Calculated properties

transition-state theory on optB88-vdW//r2SCAN+rVV10 (no better than guessing on published processes) run on clean TiN(100) vs. amorphous Si3N4 (4.3 NH2/nm², 4.3 NH/nm²), initial uptake of tricarbonyl(1,3-cyclohexadiene)ruthenium with no inhibitor, precursor partial pressure 10 Pa (remark: r2SCAN+rVV10 missed its lab check on sticking probabilities; first steps on ideal surfaces, not a film's selectivity; one patch of a glass that a learned potential made; the limits are for a further step that takes 1 s or no time; the slab has a lower form; this approach missed its lab check on selectivity; uptake on TiN(100) may be too high) finished: lower bound on log₁₀(r_TiN(100)/r_Si3N4) at 150 °C = 10.3, lower bound on log₁₀(r_TiN(100)/r_Si3N4) at 250 °C = 8.1, lower bound on log₁₀(r_TiN(100)/r_Si3N4) at 350 °C = 6.6, upper bound of the log10 uptake-rate ratio of TiN(100) to Si3N4 at 150 °C = 13.2, upper bound of the log10 uptake-rate ratio of TiN(100) to Si3N4 at 250 °C = 11.3, upper bound of the log10 uptake-rate ratio of TiN(100) to Si3N4 at 350 °C = 9.5